Q: What does r2SCAN+rVV10 give for a single Mo adatom on Ru(0001) with Pt in a quarter of its top layer (remark: the program warned about an electronic state; the added element's arrangement is assumed)?
A: The distance to the nearest Ru atom (at the easiest hop's saddle) is 2.14 Å, the height above the clean surface's outermost atom (at the easiest hop's saddle) is 1.70 Å, the Bader charge (at the easiest hop's saddle) is 0.61 e and the magnitude of its Hirshfeld spin moment (at the easiest hop's saddle) is 0.00 μB.

Q: What does HSE06 give for a complex of nitrogen at the oxygen position and nitrogen at the oxygen position in beta-gallia (charge -1, spin 1/2, on the O site with 3 Ga at a mean 1.87 Å and the O site with 3 Ga at a mean 1.87 Å, about C2h symmetry, nucleus: O with 4 Ga at 1.88 to 2.15 Å, 2.88 Å from the atom with the most spin, mean of 4 alike) (remark: this charge is never the stable one)?
A: The principal ¹⁷O hyperfine value (smallest in size) is 4.19 MHz, the principal ¹⁷O hyperfine value (middle in size) is 4.58 MHz, the principal ¹⁷O hyperfine value (largest in size) is 4.92 MHz and the core-polarization part of the isotropic ¹⁷O hyperfine coupling is -0.25 MHz.

Q: What does B2GP-PLYP-D3(BJ)//ωB97X-D3(BJ) give for the gas-phase dissociative electron attachment e⁻ + SrMe → Sr + CH3⁻ (remark: not checked against measurements)?
A: The thermochemical threshold energy at 0 K is 1.41 eV.

Q: What does LAK on r2SCAN geometries give for an O atom (bonded to 3 In; 3.82 Å from the defect) at interstitial H (charge -1; as a hydroxyl; nearest metals In at 2.6 Å, In at 2.7 Å, In at 3.0 Å, In at 3.1 Å and In at 3.2 Å) in amorphous In2O3 (a-In2O3) (remark: such values missed their lab check; a learned potential made the glass; it may ionize in a larger cell; metals trap two of the electrons, and in HSE06 such forms are almost never as stable as charge +1; includes a lasting rearrangement of the glass)?
A: The quadrupole coupling C_Q of ¹⁷O is 4.38 MHz.

Task: estimate the r2SCAN with semicore states result for an O atom (bonded to 1 In and 3 Zn at 1.95 to 2.09 Å) in amorphous indium gallium zinc oxide with an atomic ratio of In:Ga:Zn = 1:1:4 (sample 3, generated by quenching, no defect introduced) (remark: such values missed their lab check; a learned potential made the glass).
Answer: quadrupole coupling C_Q of ¹⁷O 4.35 MHz

Q: What does r2SCAN+rVV10 give for the reaction Mo(CO)6 → Mo(CO)5* + CO on amorphous InGaZnO4 with 6.9 OH/nm² (1.16 nm² surface unit cell) (remark: one patch of a glass that a learned potential made; the slab has a lower form)?
A: The Bader charge of the reacting O atom at the transition state is -1.25 e, the Bader charge of the reacting Mo atom at the transition state is 1.48 e and the Bader charge of the reacting C atom at the transition state is 1.09 e.

Q: What does RPBE give for Σ3 (112)[1-10] symmetric tilt grain boundary of CsCl-structured RuAl with substitutional Si on Ru sites (solute concentration per unit boundary area: 1.15 nm⁻²) (remark: not checked against measurements)?
A: The segregation energy from the same sort of site in bulk RuAl (negative if bound) (most stable site) is -0.83 eV.

Q: What does HSE06 on r2SCAN+rVV10 geometries give for polar orthorhombic (Pca21) HfO2 with Mg on 3.12% of the cation sites and compensating vacancies on 1.56% of the O sites (clamped to the polar phase's (001) plane at 0% biaxial strain, in its own lowest orientation, one quasi-random Hf31MgO63 cell) (remark: not checked against measurements)?
A: The calculated band gap (counting any defect levels) is 5.4 eV.